When CCO adsorbed on Ru(0001) is calculated with optB88-vdW//rev-vdW-DF2 (remark: the same calculation in rev-vdW-DF2 missed its lab check), the formation energy E_f with respect to gaseous CH₄, H₂O and H₂ is 2.42 eV.

When adsorbed Mo(C₆H₆) on Mo(110) with preadsorbed O at 8.0 atoms/nm² (surface cell area 1.12 nm²) is calculated with RPBE//rev-vdW-DF2 (remark: the same calculation in rev-vdW-DF2 missed its lab check on clean surfaces), the formation energy relative to Mo(s), CH₄(g) and H₂(g) is 7.60 eV.

When F on O's site in amorphous InGaZnO4 (cooled at 270 K/ps) (at an O site originally bonded to Ga at 1.90 Å, Ga at 2.04 Å, In at 2.12 Å, In at 2.30 Å, Fermi level at the conduction band minimum, against ½F2 and ½O2) is calculated with HSE06 (relaxed in HSE06) (remark: a learned potential made the glass; not checked against measurements; one site in one model), the E_form, charge state +1 is -0.78 eV and the E_form, charge state -1 is 0.98 eV.